We ran DFT (LDA) on NiCu4 (C2/m) and found that its closest atom–atom distance is 2.458 angstrom.
When neutral antisite Sc on the Li sublattice (ScLi) in LiCoSc2 (Fm-3m) (32-atom cell, from the pure elements) is calculated with DFT (r2SCAN), the energy of formation is 0.75 eV.